First-principles data

r2SCAN with spin-orbit coupling predicts that Be<sub>3</sub>ZnPo<sub>2</sub>Te<sub>2</sub> in Pm has an α<sub>R</sub> (CBM, r2SCAN) of 0.21 eV Å, a single-axis share of the spin texture at the conduction band minimum in r²SCAN of 89 %, an overall single-axis fraction of the CBM spin texture (r2SCAN) of 89 % and a r2SCAN VBM valley splitting of 0.000 meV.